Calculated properties

[GGA-PBEsol] Cs1 H9 Mg3 Rb2 (R3m): bulk elastic modulus = 26 GPa
[GGA-PBEsol] Cs1 Ir1 Te2 (P6_3/mmc): bulk elastic modulus = 49 GPa